Compound  System  Theory  Remark  Result
amorphous In-Ga mixed oxide with a molar In-to-Ga ratio of 1:5  O atom (bonded to 3 Ga; 2.92 Å from the defect) at interstitial H (charge +1; as a hydroxyl; nearest metals Ga at 2.5 Å, Ga at 2.6 Å, In at 2.8 Å, Ga at 2.8 Å and Ga at 2.8 Å)  LAK on r²SCAN geometries  such values missed their lab check; a learned potential made the glass; includes a lasting rearrangement of the glass  ¹⁷O NMR quadrupolar coupling parameter C_Q 5.23 MHz
amorphous In-Zn oxide (In:Zn = 2:1)  O atom (bonded to 2 In and 1 Zn; 2.61 Å from the defect) at an O vacancy with one H 3.8 Å away (charge -1; as H on metal; the missing O was bonded to 3 In and 1 Zn; the metals nearest to the vacant site are Zn at 1.8 Å, In at 1.8 Å, In at 2.2 Å, Zn at 2.9 Å and In at 3.2 Å)  r2SCAN meta-GGA  such values missed their lab check; a learned potential made the glass; it may ionize in a larger cell; metals trap two of the electrons, and in HSE06 such forms are almost never as stable as charge +1  ¹⁷O NMR quadrupolar coupling parameter C_Q 3.72 MHz; EFG asymmetry parameter η 0.19